First-principles data

Within r2SCAN, rock-salt hafnium mononitride (space group Fm3̄m) is found to have a formation energy per atom of -1.88 eV atom⁻¹. Measurements on it find a formation enthalpy of -88.2 kcal/mol (B1, 298 K).
CaNiAl₄(001) (space group Pmma) was studied in r2SCAN, where its molecular NH₃ adsorption energy (DFT, r2SCAN) equals -0.82 eV.
Within r2SCAN+rVV10, the (100) facet of ruarsite (RuAsS) (space group P2₁/c) is found to have an ionisation energy of 5.46 eV.
Within HSE06, ordered Ge₀.₅Si₀.₅S₂ (space group I4̄) is found to have a calculated band gap of 3.48 eV.
Ca₂AlGe₂(010) (space group Ibam) was studied in r2SCAN, where its r²SCAN ΔE_ads(H) equals -0.27 eV.
Within r2SCAN, Pt6ZnIn (space group P4/mmm) is found to have a total magnetic moment per atom of 0.00 μB/atom.
Within r2SCAN, L21 Cu₂ZrAl is found to have an atomic volume of 14.9 A^3/atom.
CaScPd₂ (space group Fm3̄m) was studied in r2SCAN, where its calculated band gap equals 0.00 eV.
chalcopyrite-type zinc silicon phosphide was studied in DD-r2SCANH with spin-orbit coupling, where its excess of the smallest direct bandgap over the fundamental bandgap at the DD-r2SCANH level equals 0.00 eV.
Within HSE06, ordered Mg₀.₂Hg₀.₈Te (space group I4̄m2) is found to have a calculated minimum vertical gap between the valence and conduction bands of 0.49 eV.
A neutral O vacancy in Mg2IrO4 (space group C2221) was studied in r2SCAN, where its change in net spin moment caused by a single vacancy equals 0.00 Bohr magnetons.
The (101) surface of Ag2CuPO4 (space group P1) was studied in r2SCAN, where its specific surface energy equals 0.51 J/m².
Sc2NiSi (space group Fm-3m) was studied in r2SCAN+rVV10, where its formation energy per atom equals -0.58 eV atom⁻¹.
Ca8Y7Bi8SnSe32 (space group C2/m) was studied in HSEsol, where its formation energy per atom equals -1.44 eV atom⁻¹.
Ca₂AgAl (space group Cmcm) was studied in LDA, where its shear modulus equals 17 GPa and its modulus of elasticity equals 46 GPa.
Within r2SCAN, HfMoC₂(101̄1) (space group R3m) is found to have a specific surface energy of 2.89 J/m².
A dilute Ag impurity in Ru₅Rh (space group Cm) was studied in r2SCAN, where its Ag solution enthalpy equals 1.70 eV, its Ag solution enthalpy at saturation equals 1.70 eV and its ΔV per Ag atom equals 3.3 Å³.
lithium hafnate (Li₂HfO₃) (space group C2/c) was studied in r2SCAN+rVV10, where its total magnetic moment per atom equals 0.00 μB/atom.
A neutral vacancy on the Cd sublattice in AgCdGaTe₃ (space group I4̄2d) (Cd-rich) was studied in r2SCAN+rVV10, where its formation energy E_f equals 1.86 eV.
YbNi₄P₂ (space group P4₂/mnm) was studied in r2SCAN, where its elongation of the Wulff polyhedron equals 1, its flatness of the equilibrium crystal habit equals 1.03, its weighted surface energy of the Wulff shape equals 1.67 J/m², its 5 nm particle formation energy equals -0.652 eV atom⁻¹, its ECS sphericity equals 0.95 and its proportion of the equilibrium crystal habit covered by {001} faces equals 3.4 %.
ordered Mg₀.₈₇₅Cd₀.₁₂₅VO₂ (space group P1̄) was studied in HSE06, where its largest local moment equals 2.20 Bohr magnetons, its magnetic polarization J equals 0.00 T and its ferromagnetic stabilization energy relative to the lowest competing magnetic order equals -236 meV per magnetic atom.
Li2CdSnS4 (space group Pmn21) was studied in r2SCAN+rVV10, averaged at 300 K, where its average hole effective mass equals 1.69 mₑ.
The (010) surface of Ba2In2O5 (space group Ima2) was studied in the study of adsorption in HSE06+D4 (starting from r2SCAN's structures), where its H adsorption energy (HSE06+D4) equals -1.146 eV.
Within r2SCAN, Lu₃MgCo₂ (space group P4/mmm) is found to have an atomic volume of 20.5 A^3/atom.
Within r2SCAN, wurtsalt ZnZrN₂(112̄0) (space group P3m1) is found to have a specific surface energy of 1.60 J/m².
Hf₄BN₃ (space group R3̄m) was studied in r2SCAN, where its weighted surface energy of the Wulff shape equals 1.63 J/m², its Wulff area fraction of the main facet family equals 93 %, its flatness of the equilibrium crystal habit equals 1.02, its elongation of the Wulff polyhedron equals 1, its ECS sphericity equals 0.82 and its 5 nm particle formation energy equals -1.410 eV atom⁻¹.
Li3SbS4 (space group Pmn21) was studied in HSE06, where its formation energy per atom equals -0.95 eV atom⁻¹.
Within r2SCAN, HfZrCoAs(012) (space group P2₁/m) is found to have an E_vac − E_F of 3.90 eV.
Hf₂ZrC₂ (space group C2/m) was studied in r2SCAN, where its ρ equals 10.33 g/cm³, its energy above the convex hull of competing phases equals -1 meV/atom, its crystal binding energy relative to isolated atoms equals 7.68 eV atom⁻¹ and its Fermi-level density of states equals 0.35 per eV per atom.
Within r2SCAN, TbPdGe (space group Imm2) is found to have a shear modulus of 50 GPa and a modulus of elasticity of 130 GPa.
BaCu₂O₂ (space group I4₁/amd) was studied in HSE06, where its calculated minimum vertical gap between the valence and conduction bands equals 2.60 eV and its calculated E_gap with SO coupling equals 2.57 eV.
The (211) surface of Ba4In2Te2S5 (space group P4/mbm) was studied in r2SCAN, where its specific surface energy equals 0.52 J/m².